Formula & Symmetry & Theory & 2p-projected electron count per C site in the occupied bands & Centroid of the occupied C 2p PDOS (E$_{VBM}$ = 0) [eV] & 2p-projected electron count per O site in the occupied bands & Centroid of the occupied O 2p PDOS (E$_{VBM}$ = 0) [eV] \\
\hline
C$_{26}$H$_{36}$N$_2$O$_{12}$Zn$_3$ & P$\bar{1}$ & r²SCAN+rVV10 & 2.7 & -4.48 & 4.8 & -3.03 \\